{"compound": "Hf3S5Te", "space_group": "No. 157", "system": "two-dimensional (2D) nanosheet, 1L", "method": "rVV10", "conduction band minimum below the vacuum level [eV]": 5.03}
{"compound": "Mg2CdZnO4 (010)", "space_group": "No. 8", "system": "5.0 Å thick layer", "method": "LDA", "conduction band minimum below the vacuum level [eV]": 3.95}
{"compound": "Ag2AuGaF6 (010)", "space_group": "No. 12", "system": "8.5 Å thick layer", "method": "HSE06", "conduction band minimum below the vacuum level [eV]": 4.29}
{"compound": "Sn2ZnO3", "space_group": "No. 59", "system": "two-dimensional (2D) nanosheet, layer count 2", "method": "r²SCAN+D3(BJ)", "conduction band minimum below the vacuum level [eV]": 3.06}
{"compound": "Cd2HgTe3", "space_group": "Cc", "system": "(010) surface, 6.9 Å film", "method": "HISS", "conduction band minimum below the vacuum level [eV]": 3.66}
{"compound": "ZnWO4", "space_group": "P21/c", "system": "(010) surface, 4.7 Å film", "method": "HISS", "conduction band minimum below the vacuum level [eV]": 3.64}
{"compound": "AgTlI2 (100)", "space_group": "No. 140", "system": "12.3 Å thick layer", "method": "HSE06", "conduction band minimum below the vacuum level [eV]": 4.31}
{"compound": "Cd3S2Se", "space_group": "Cc", "system": "(010) surface, 3.6 Å film", "method": "PBEsol", "conduction band minimum below the vacuum level [eV]": 3.81}
{"compound": "ordered Rb0.5K0.5C (010)", "space_group": "No. 62", "system": "8.6 Å thick layer", "method": "PBEsol", "conduction band minimum below the vacuum level [eV]": 0.80}
{"compound": "Mg2CdHgSe4 (010)", "space_group": "No. 8", "system": "6.4 Å thick layer", "method": "HSE06", "conduction band minimum below the vacuum level [eV]": 3.68}
{"compound": "SrCuAs (11-20)", "space_group": "No. 194", "system": "8.4 Å thick layer", "method": "HSE06", "remark": "doubtful: this k-mesh is coarse for a metal", "conduction band minimum below the vacuum level [eV]": 2.55}
{"compound": "WMoS2Te2", "system": "Se dopant on a S site (next to 1 Mo and 2 W) in a sheet, 1 out of 12", "method": "PBEsol", "remark": "doubtful", "conduction band minimum below the vacuum level [eV]": 3.28}
{"compound": "CeTi2O6", "space_group": "P-31m", "system": "(11-20) surface, 10.1 Å film", "method": "HSE06", "conduction band minimum below the vacuum level [eV]": 4.39}
{"compound": "Hf3Zr2SSe9", "space_group": "Cm", "system": "sheet, 2 layers", "method": "HSE06+D3", "conduction band minimum below the vacuum level [eV]": 4.94}
{"compound": "RhPCl2", "system": "Si dopant on a P site in a sheet, 1 out of 9", "method": "HSE03", "remark": "doubtful: the cell's symmetry or starting geometry may have kept it from a lower structure", "conduction band minimum below the vacuum level [eV]": 6.67}
{"compound": "Tl4InBr5 (100)", "space_group": "No. 87", "system": "20.7 Å thick layer", "method": "vdW-DF3-opt1", "conduction band minimum below the vacuum level [eV]": 3.33}
{"compound": "BaCuBSe3 (001)", "space_group": "No. 12", "system": "14.1 Å thick layer", "method": "HSE06", "conduction band minimum below the vacuum level [eV]": 3.08}
{"compound": "Fr2NaFeCl6 (110)", "space_group": "No. 225", "system": "14.6 Å thick layer", "method": "r²SCAN", "conduction band minimum below the vacuum level [eV]": 5.47}
{"compound": "Pb4S2SeTe", "space_group": "C2/m", "system": "(100) surface, 7.0 Å film", "method": "r²SCAN", "conduction band minimum below the vacuum level [eV]": 4.69}
{"compound": "Hf2ZrS2Se4", "space_group": "C2/m", "system": "sheet, 2 layers", "method": "HSE06+D3", "conduction band minimum below the vacuum level [eV]": 4.95}
{"compound": "PbHfO3 (010)", "space_group": "No. 11", "system": "5.1 Å thick layer", "method": "HSE06", "conduction band minimum below the vacuum level [eV]": 1.87}
{"compound": "Nb2Mo3S7Se3", "system": "neutral S monovacancy (site 6 of 7) in a sheet, supercell size: 30 atoms", "method": "HISS", "remark": "doubtful", "conduction band minimum below the vacuum level [eV]": 6.20}
{"compound": "ZrWMoS6", "space_group": "Cm", "system": "sheet, 1 layer", "method": "HSE06+D3", "conduction band minimum below the vacuum level [eV]": 5.72}
{"compound": "Hf2Zr2TiSe10", "space_group": "No. 8", "system": "two-dimensional (2D) nanosheet, 1L", "method": "rVV10", "conduction band minimum below the vacuum level [eV]": 5.39}